Simulation summary

Hf(NH$_{3}$)Cl$_{3}$* → Hf(NH$_{3}$)Cl$_{2}$* + Cl* on Hf/N-terminated HfN(100)
functional: harmonic transition-state theory on rev-vdW-DF2
remark: this method missed its lab check on barriers
base-10 logarithm of the forward reaction rate constant in s⁻¹ at 200 °C: 7.7
base-10 logarithm of the forward reaction rate constant in s⁻¹ at 300 °C: 8.5
base-10 logarithm of the forward reaction rate constant in s⁻¹ at 400 °C: 9.0
base-10 logarithm of the per-site reverse rate constant in s⁻¹ at 300 °C and unit coverages: 8.4

reaction Al(iPr-amd)(C2H5)* → Al(iPr-amd)* + C2H5* on Al/Cu-terminated η2-CuAl(001) (axes b < c < a), iPr-amd: N,N'-diisopropylacetamidinate
functional: harmonic transition-state theory on RPBE//rev-vdW-DF2
base-10 logarithm of the forward reaction rate constant in s⁻¹ at 200 °C: 13.0
base-10 logarithm of the forward reaction rate constant in s⁻¹ at 300 °C: 13.1
base-10 logarithm of the forward reaction rate constant in s⁻¹ at 400 °C: 13.1
base-10 logarithm of the per-site reverse rate constant in s⁻¹ at 300 °C and unit coverages: 11.6

Ir(cod)(Cp)* + O* → Ir(cyclo-CCH$_{2}$CH$_{2}$CHCHCH$_{2}$CH$_{2}$CH)(Cp)* + OH* step on Ir(211), cod: 1,5-cyclooctadiene
functional: harmonic transition-state theory on RPBE//rev-vdW-DF2
remark: an adsorbate's ring lies on the surface, and has nearly left its metal; the barrier may be far too high, as the path may not begin at the reactant's lowest pose
log10 of the forward rate constant in s⁻¹ at 200 °C, per site at unit coverages: -10.6
log10 of the forward rate constant in s⁻¹ at 300 °C, per site at unit coverages: -6.5
log10 of the forward rate constant in s⁻¹ at 400 °C, per site at unit coverages: -3.6

formation of 2 SiH$_{3}$* from Si$_{2}$H$_{6}$* on Ru(0001) with acac preadsorbed at an areal density of 2.5 nm⁻², 1.59 nm² cell, acac: acetylacetonate
functional: harmonic transition-state theory on RPBE//rev-vdW-DF2
remark: an adsorbate has partly split; an adsorbed state may be short-lived; it may split as it lands
base-10 logarithm of the forward reaction rate constant in s⁻¹ at 200 °C: 13.0
base-10 logarithm of the forward reaction rate constant in s⁻¹ at 300 °C: 13.1
base-10 logarithm of the forward reaction rate constant in s⁻¹ at 400 °C: 13.1

the reaction SiI2OCH3* → CH3O* + SiI2* on Si-terminated HfSi(210) (axes b < c < a)
functional: harmonic transition-state theory on rev-vdW-DF2
remark: this method missed its lab check on barriers
base-10 logarithm of the forward reaction rate constant in s⁻¹ at 200 °C: 6.6
base-10 logarithm of the forward reaction rate constant in s⁻¹ at 300 °C: 7.8
base-10 logarithm of the forward reaction rate constant in s⁻¹ at 400 °C: 8.6
base-10 logarithm of the per-site reverse rate constant in s⁻¹ at 300 °C and unit coverages: 5.3

*CH$_{3}$Cl → *CH$_{3}$ + *Cl on NiAl(100) (Al-terminated)
functional: harmonic transition-state theory on r2SCAN+rVV10//rev-vdW-DF2
remark: the same calculation in rev-vdW-DF2 missed its lab check on barriers
base-10 logarithm of the forward reaction rate constant in s⁻¹ at 200 °C: 12.8
base-10 logarithm of the forward reaction rate constant in s⁻¹ at 300 °C: 12.9
base-10 logarithm of the forward reaction rate constant in s⁻¹ at 400 °C: 13.0
base-10 logarithm of the per-site reverse rate constant in s⁻¹ at 300 °C and unit coverages: -12.3
common logarithm of the reaction probability per molecule striking the surface from the gas at 300 °C: 0.0

reaction Cu(acac)2* → Cu(acac)* + acac* on Al-terminated θ-CuAl2(001) precovered with 1.6 acac per nm², 1.83 nm² cell, acac: acetylacetonate
functional: harmonic transition-state theory on RPBE//rev-vdW-DF2
remark: the surface itself rearranges; the layer rearranges into a higher form than its reference, and a lower one may exist; an adsorbed state may be short-lived; it may split as it lands; the saddle has no imaginary mode on a rigid slab; the saddle is mainly another motion than the bond's breaking; may be too fast, as any rise to the separated fragments isn't counted
base-10 logarithm of the forward reaction rate constant in s⁻¹ at 200 °C: 13.0
base-10 logarithm of the forward reaction rate constant in s⁻¹ at 300 °C: 13.1
base-10 logarithm of the forward reaction rate constant in s⁻¹ at 400 °C: 13.1

reaction Mo(cyclo[CCHCHCHCH])(Cp)* → Mo(Cp)* + cyclo[CCHCHCHCH]* on Mo(111)
functional: harmonic transition-state theory on r2SCAN+rVV10//rev-vdW-DF2
remark: the same calculation in rev-vdW-DF2 missed its lab check on barriers; an adsorbate's ring lies on the surface, and has nearly left its metal; the barrier may be far too high, as the path may not begin at the reactant's lowest pose
base-10 logarithm of the forward reaction rate constant in s⁻¹ at 200 °C: 3.4
base-10 logarithm of the forward reaction rate constant in s⁻¹ at 300 °C: 5.0
base-10 logarithm of the forward reaction rate constant in s⁻¹ at 400 °C: 6.2

HCOOH(ads) → HCOO(ads) + H(ads) on Rh(111) with 1.3 nm⁻² of preadsorbed hexafluoroacetylacetonate, 1.57 nm² cell, hfac: hexafluoroacetylacetonate
functional: harmonic transition-state theory on rev-vdW-DF2
remark: this method missed its lab check on clean surfaces' barriers
base-10 logarithm of the forward reaction rate constant in s⁻¹ at 200 °C: 9.9
base-10 logarithm of the forward reaction rate constant in s⁻¹ at 300 °C: 10.5
base-10 logarithm of the forward reaction rate constant in s⁻¹ at 400 °C: 10.9
base-10 logarithm of the per-site reverse rate constant in s⁻¹ at 300 °C and unit coverages: 5.1

splitting of RuO(OH)* into RuO* + OH* on the mixed aluminum/ruthenium-terminated RuAl(110) surface
functional: harmonic transition-state theory on optB88-vdW//rev-vdW-DF2
remark: the same calculation in rev-vdW-DF2 missed its lab check on barriers
base-10 logarithm of the forward reaction rate constant in s⁻¹ at 200 °C: 6.4
base-10 logarithm of the forward reaction rate constant in s⁻¹ at 300 °C: 7.6
base-10 logarithm of the forward reaction rate constant in s⁻¹ at 400 °C: 8.4
base-10 logarithm of the per-site reverse rate constant in s⁻¹ at 300 °C and unit coverages: 9.0

dissociation of adsorbed AlH(CH$_{3}$)$_{2}$ into adsorbed Al(CH$_{3}$)$_{2}$ and H on the F-covered, Al-terminated Al$_{3}$Ti(110) surface (15.0 F nm⁻²), surface cell area 1.4 nm²
functional: harmonic transition-state theory on rev-vdW-DF2
remark: this method missed its lab check on clean surfaces' barriers; the surface itself rearranges; an adsorbed state may be short-lived; the layer has a lower arrangement that the search missed; the saddle has no imaginary mode on a rigid slab; may include a further rebuilding of the surface
base-10 logarithm of the forward reaction rate constant in s⁻¹ at 200 °C: 10.5
base-10 logarithm of the forward reaction rate constant in s⁻¹ at 300 °C: 10.9
base-10 logarithm of the forward reaction rate constant in s⁻¹ at 400 °C: 11.2

reaction Al(C2H5)(Cp)* → Al(Cp)* + C2H5* on Al-terminated D023-ZrAl3(110)
functional: harmonic transition-state theory on r2SCAN+rVV10//rev-vdW-DF2
remark: the same calculation in rev-vdW-DF2 missed its lab check on barriers; no saddle, as the path falls straight to the products
base-10 logarithm of the forward reaction rate constant in s⁻¹ at 200 °C: 12.6
base-10 logarithm of the forward reaction rate constant in s⁻¹ at 300 °C: 12.6
base-10 logarithm of the forward reaction rate constant in s⁻¹ at 400 °C: 12.6
base-10 logarithm of the per-site reverse rate constant in s⁻¹ at 300 °C and unit coverages: 10.6

CHCCHCHO* dissociation into CCHCHO* and CH* on Pt(111)
functional: harmonic transition-state theory on r2SCAN+rVV10//rev-vdW-DF2
remark: the same calculation in rev-vdW-DF2 missed its lab check on barriers; the saddle has no imaginary mode on a rigid slab
base-10 logarithm of the forward reaction rate constant in s⁻¹ at 200 °C: 1.5
base-10 logarithm of the forward reaction rate constant in s⁻¹ at 300 °C: 3.5
base-10 logarithm of the forward reaction rate constant in s⁻¹ at 400 °C: 4.9
base-10 logarithm of the per-site reverse rate constant in s⁻¹ at 300 °C and unit coverages: -3.6

reaction Ti(CH3)2Cp2* → Ti(CH3)Cp2* + CH3* on Si-terminated C54-TiSi2(111) precovered with 8.8 Cl per nm², surface cell area 1.82 nm²
functional: harmonic transition-state theory on optB88-vdW//rev-vdW-DF2
remark: the same calculation in rev-vdW-DF2 missed its lab check on clean surfaces' barriers; the surface itself rearranges; the layer rearranges into a lower form than its reference; the barrier may be far too high, as the path may not begin at the reactant's lowest pose; counts from the reactant's rearranged layer; the top may be too high, as its layer is in a higher form than the reactant's; may include a further rebuilding of the surface; no saddle, and the path may rise further; may be too fast, as any rise to the separated fragments isn't counted
base-10 logarithm of the forward reaction rate constant in s⁻¹ at 200 °C: 4.3
base-10 logarithm of the forward reaction rate constant in s⁻¹ at 300 °C: 5.8
base-10 logarithm of the forward reaction rate constant in s⁻¹ at 400 °C: 6.9

reaction Si$_{3}$H$_{8}$* → SiH$_{3}$SiH$_{2}$* + SiH$_{3}$* on Ni/Si-terminated NiSi(111) precovered with 1.7 CH$_{2}$CHCH$_{2}$ per nm², surface cell area 1.16 nm²
functional: harmonic transition-state theory on r2SCAN+rVV10//rev-vdW-DF2
remark: the same calculation in rev-vdW-DF2 missed its lab check on clean surfaces' barriers; getting through the layer probably has a higher barrier; the saddle is mainly another motion than the bond's breaking
base-10 logarithm of the forward reaction rate constant in s⁻¹ at 200 °C: 12.5
base-10 logarithm of the forward reaction rate constant in s⁻¹ at 300 °C: 12.2
base-10 logarithm of the forward reaction rate constant in s⁻¹ at 400 °C: 11.9
base-10 logarithm of the per-site reverse rate constant in s⁻¹ at 300 °C and unit coverages: -1.5
log10(s$_{r}$) at 300 °C, with s$_{r}$ the reactive sticking coefficient without blocking by the layer: -0.1

reaction Al(EtCp)Cl* → Al(EtCp)* + Cl* on Al/Ir-terminated IrAl(110)
functional: harmonic transition-state theory on rev-vdW-DF2
remark: this method missed its lab check on barriers; an adsorbate's ring lies on the surface, and has nearly left its metal
base-10 logarithm of the forward reaction rate constant in s⁻¹ at 200 °C: -0.6
base-10 logarithm of the forward reaction rate constant in s⁻¹ at 300 °C: 1.5
base-10 logarithm of the forward reaction rate constant in s⁻¹ at 400 °C: 3.1

the reaction SiH2Cl2* → SiH2Cl* + Cl* on Co/Si-terminated CoSi(100) precovered with 1.9 (Cp) per nm², 1.56 nm² cell
functional: harmonic transition-state theory on optB88-vdW//rev-vdW-DF2
remark: the same calculation in rev-vdW-DF2 missed its lab check on clean surfaces' barriers; the barrier may be too high, as the path starts above the reactants' lowest state
base-10 logarithm of the forward reaction rate constant in s⁻¹ at 200 °C: 7.7
base-10 logarithm of the forward reaction rate constant in s⁻¹ at 300 °C: 8.6
base-10 logarithm of the forward reaction rate constant in s⁻¹ at 400 °C: 9.2
base-10 logarithm of the per-site reverse rate constant in s⁻¹ at 300 °C and unit coverages: 7.7
log10(s$_{r}$) at 300 °C, with s$_{r}$ the reactive sticking coefficient without blocking by the layer: 0.0

the reaction SiH4* → SiH3* + H* on Si-terminated NiSi2(111) precovered with 9.5 Cl per nm², 1.15 nm² cell
functional: harmonic transition-state theory on optB88-vdW//rev-vdW-DF2
remark: the same calculation in rev-vdW-DF2 missed its lab check on clean surfaces' barriers; the surface itself rearranges; the layer rearranges into a higher form than its reference, and a lower one may exist
base-10 logarithm of the forward reaction rate constant in s⁻¹ at 200 °C: -6.6
base-10 logarithm of the forward reaction rate constant in s⁻¹ at 300 °C: -3.6
base-10 logarithm of the forward reaction rate constant in s⁻¹ at 400 °C: -1.6
base-10 logarithm of the per-site reverse rate constant in s⁻¹ at 300 °C and unit coverages: 4.2
log10(s$_{r}$) at 300 °C, with s$_{r}$ the reactive sticking coefficient without blocking by the layer: -14.7

splitting of CH$_{2}$C(CH$_{2}$)NCCH$_{2}$* into CH$_{2}$CNCCH$_{2}$* + CH$_{2}$* on the mixed cobalt/silicon-terminated CoSi$_{2}$(110) surface
functional: harmonic transition-state theory on r2SCAN+rVV10//rev-vdW-DF2
remark: the same calculation in rev-vdW-DF2 missed its lab check on barriers
base-10 logarithm of the forward reaction rate constant in s⁻¹ at 200 °C: -0.6
base-10 logarithm of the forward reaction rate constant in s⁻¹ at 300 °C: 1.9
base-10 logarithm of the forward reaction rate constant in s⁻¹ at 400 °C: 3.6
base-10 logarithm of the per-site reverse rate constant in s⁻¹ at 300 °C and unit coverages: -0.1

the reaction SiH4* + I* → SiH3* + HI* on Mo/Si-terminated tetragonal MoSi2(110)
functional: harmonic transition-state theory on RPBE//rev-vdW-DF2
log10 of the forward rate constant in s⁻¹ at 200 °C, per site at unit coverages: -3.5
log10 of the forward rate constant in s⁻¹ at 300 °C, per site at unit coverages: -0.7
log10 of the forward rate constant in s⁻¹ at 400 °C, per site at unit coverages: 1.3
base-10 logarithm of the per-site reverse rate constant in s⁻¹ at 300 °C and unit coverages: 9.2

the reaction Sc(acac)3* + H* → Sc(acac)2* + Hacac* on Al/Sc-terminated Al3Sc(111) precovered with 6.9 H per nm², 2.03 nm² cell, Hacac: acetylacetone (enol), acac: acetylacetonate
functional: harmonic transition-state theory on rev-vdW-DF2
remark: this method missed its lab check on clean surfaces' barriers; the saddle has no imaginary mode on a rigid slab; the layer rearranges into a higher form than its reference, and a lower one may exist; the search may have missed a lower arrangement of the layer; the barrier may be too low, as DFT didn't follow the whole path; DFT didn't follow the whole path; may be too fast, as any rise to the separated fragments isn't counted
log10 of the forward rate constant in s⁻¹ at 200 °C, per site at unit coverages: -11.3
log10 of the forward rate constant in s⁻¹ at 300 °C, per site at unit coverages: -7.1
log10 of the forward rate constant in s⁻¹ at 400 °C, per site at unit coverages: -4.2

the reaction Ta((CH3)3CN)(N(CH3)2)3(NH2)* → Ta((CH3)3CN)(N(CH3)2)3* + NH2* on N-terminated ε-TaN(10-11)
functional: harmonic transition-state theory on RPBE//rev-vdW-DF2
base-10 logarithm of the forward reaction rate constant in s⁻¹ at 200 °C: 7.5
base-10 logarithm of the forward reaction rate constant in s⁻¹ at 300 °C: 8.2
base-10 logarithm of the forward reaction rate constant in s⁻¹ at 400 °C: 8.7
base-10 logarithm of the per-site reverse rate constant in s⁻¹ at 300 °C and unit coverages: -2.1

the reaction Sc(CH3NCH2)(N(CH3)2)2* → Sc(N(CH3)2)2* + CH3NCH2* on Sc/Si-terminated ScSi(010) (axes c < a < b)
functional: harmonic transition-state theory on RPBE//rev-vdW-DF2
remark: further bonds break past the saddle
base-10 logarithm of the forward reaction rate constant in s⁻¹ at 200 °C: -2.3
base-10 logarithm of the forward reaction rate constant in s⁻¹ at 300 °C: 0.6
base-10 logarithm of the forward reaction rate constant in s⁻¹ at 400 °C: 2.6
base-10 logarithm of the per-site reverse rate constant in s⁻¹ at 300 °C and unit coverages: 11.5

splitting of SiCl$_{3}$OCH(CH$_{3}$)$_{2}$* into CH$_{3}$CH(CH$_{3}$)O* + SiCl$_{3}$* on the mixed silicon/titanium-terminated Ti$_{5}$Si$_{3}$(0001) surface
functional: harmonic transition-state theory on rev-vdW-DF2
remark: this method missed its lab check on barriers; the program warned about an electronic state; only an estimate, as no saddle converged
base-10 logarithm of the forward reaction rate constant in s⁻¹ at 200 °C: 3.4
base-10 logarithm of the forward reaction rate constant in s⁻¹ at 300 °C: 5.1
base-10 logarithm of the forward reaction rate constant in s⁻¹ at 400 °C: 6.3
base-10 logarithm of the per-site reverse rate constant in s⁻¹ at 300 °C and unit coverages: -12.3
common logarithm of the reaction probability per molecule striking the surface from the gas at 300 °C: 0.0